rhombohedral Rb2ZnSiH6 (R-3m) | a fit to the RPA's screening (on r2SCAN's bands) | inverse range of the screening 1.13 Å⁻¹
tetragonal zinc telluride (ZnTe) (P42/mnm) | a fit to the RPA's screening (on r2SCAN's bands) | inverse range of the screening 1.15 Å⁻¹
Na3La(O2)3 (P1) | a fit to the RPA's screening (on r2SCAN's bands) | inverse range of the screening 1.36 Å⁻¹
NaPtRhO4 (Pnma) | a fit to the RPA's screening (on r2SCAN's bands) | inverse range of the screening 1.41 Å⁻¹
orthorhombic Sn3O4F4 (Pbcn) | a fit to the RPA's screening (on r2SCAN's bands) | inverse range of the screening 1.39 Å⁻¹
tetragonal CuAlSi2As4 (I-4) | a fit to the RPA's screening (on r2SCAN's bands) | inverse range of the screening 1.22 Å⁻¹
monoclinic AcZrO2N (Pc) | a fit to the RPA's screening (on r2SCAN's bands) | inverse range of the screening 1.43 Å⁻¹
tetragonal Ti2OsIr2Ge2 (I-42d) | a fit to the RPA's screening (on r2SCAN's bands) | inverse range of the screening 1.48 Å⁻¹
orthorhombic MgBe3S4 (Pmn21) | a fit to the RPA's screening (on r2SCAN's bands) | inverse range of the screening 1.29 Å⁻¹
monoclinic CaTh4(AsO4)6 (C2) | a fit to the RPA's screening (on r2SCAN's bands) | inverse range of the screening 1.41 Å⁻¹
monoclinic LiBTeO5 (Cc) | a fit to the RPA's screening (on r2SCAN's bands) | inverse range of the screening 1.44 Å⁻¹
Mg19Cd5Te23 (Amm2) | a fit to the RPA's screening (on r2SCAN's bands) | inverse range of the screening 1.09 Å⁻¹
monoclinic Tl2In2SeS3 (C2/c) | a fit to the RPA's screening (on r2SCAN's bands) | inverse range of the screening 1.18 Å⁻¹
orthorhombic Cu3PSe3S (Pmn21) | a fit to the RPA's screening (on r2SCAN's bands) | inverse range of the screening 1.26 Å⁻¹
rhombohedral Ag3InF6 (R3) | a fit to the RPA's screening (on r2SCAN's bands) | inverse range of the screening 1.43 Å⁻¹
smithsonite (ZnCO3) (R-3c) | a fit to the RPA's screening (on r2SCAN's bands) | inverse range of the screening 1.51 Å⁻¹
rhombohedral Sr3Cd2As2Se2 (R-3m) | a fit to the RPA's screening (on r2SCAN's bands) | inverse range of the screening 1.20 Å⁻¹
orthorhombic Tm2YSiO5N (Cmc21) | a fit to the RPA's screening (on r2SCAN's bands) | inverse range of the screening 1.42 Å⁻¹
orthorhombic Ti2RuIr2GeSi (I212121) | a fit to the RPA's screening (on r2SCAN's bands) | inverse range of the screening 1.48 Å⁻¹
tetragonal CuCd2AlTe4 (I-42m) | a fit to the RPA's screening (on r2SCAN's bands) | inverse range of the screening 1.15 Å⁻¹
cubic Nb3Ir4Al2Sb3 (P-43m) | a fit to the RPA's screening (on r2SCAN's bands) | inverse range of the screening 1.39 Å⁻¹
monoclinic Li3Ca2PN4 (C2/m) | a fit to the RPA's screening (on r2SCAN's bands) | inverse range of the screening 1.36 Å⁻¹
triclinic Rb2MgZn2Si2H10 (P-1) | a fit to the RPA's screening (on r2SCAN's bands) | inverse range of the screening 1.14 Å⁻¹
ilmenite-type MgSnO3 (R-3) | a fit to the RPA's screening (on r2SCAN's bands) | inverse range of the screening 1.44 Å⁻¹
Al2Ge5O13 (P-1) | a fit to the RPA's screening (on r2SCAN's bands) | inverse range of the screening 1.50 Å⁻¹
rhombohedral ThMo6Se6S2 (R-3) | a fit to the RPA's screening (on r2SCAN's bands) | inverse range of the screening 1.37 Å⁻¹
CsAgHfSe2S (P21/m) | a fit to the RPA's screening (on r2SCAN's bands) | inverse range of the screening 1.24 Å⁻¹
tetragonal lithium aluminum disulfide (LiAlS2) (I-42d) | a fit to the RPA's screening (on r2SCAN's bands) | inverse range of the screening 1.22 Å⁻¹
SrSeO4 (P21/c) | a fit to the RPA's screening (on r2SCAN's bands) | inverse range of the screening 1.40 Å⁻¹
SrAgCuSiTe4 (I-4) | a fit to the RPA's screening (on r2SCAN's bands) | inverse range of the screening 1.18 Å⁻¹
Zn3Ta2O8 (C2/c) | a fit to the RPA's screening (on r2SCAN's bands) | inverse range of the screening 1.39 Å⁻¹
In8Ga3N11 (P21) | a fit to the RPA's screening (on r2SCAN's bands) | inverse range of the screening 1.31 Å⁻¹